Computed values

r²SCAN+rVV10 gives Pm-3m YZn(110) on I41/amd ThSiO4(110) a shortest distance across of 2.17 Å and an interface dipole of 0.688 eV.
r²SCAN+rVV10 with HSE06 band edges predicts that the face-centered cubic Ag (100)/cubic CoAl$_{2}$O$_{4}$ (100) interface (remark: this method failed a lab check: a barrier's change between two metals on one substrate) has an electron barrier of 2.88 eV and a hole barrier of 2.21 eV.
DFT-PBEsol gives the (10-11) surface of Nb2CP (space group P63/mmc) a surface energy of 2.32 J/m2.
r²SCAN+rVV10 predicts that C2/m BiSe2(10-1) on I4/mcm KN3(001) has a work of separation of 0.290 J/m², a shortest distance across of 2.54 Å and an interface dipole of 0.615 eV.